Compound; Symmetry; Method; Remark; ΔH_f [eV atom⁻¹]
NbV7Pd; #44; MACE-MPA-0 (machine-learned potential); -; -0.1
ZrNbRu2; Fm-3m; PBEsol; -; -0.4
Mg2Ag3In; #164; vdW-DF3-opt1; doubtful: it includes the strain energy of another functional's geometry; -0.2
Rh3In2S2; R-3m; mBEEF; -; -0.6
Sc3Hf2Ti3N8; #12; SevenNet-0 (machine-learned potential); -; -1.9
MgCu4P2; P42/mnm; MACE-MPA-0 (machine-learned potential); -; -0.2
SrTcO3; #12; r²SCAN+D3(BJ)-ATM; -; -2.3
LiSeAsS; #8; MS2; doubtful: it includes the strain energy of another functional's geometry; -0.7